DFT (r2SCAN) gives the (101) surface of Mn3B2 [P4/mbm] (6.4 Å film) a density of states N(E) averaged over approximately E_F ± 0.2 eV of 0.627 states/eV per atom, a spin polarisation of the electronic states near the Fermi level of 18.08 % and a maximum local spin moment of 3.476 μ_B.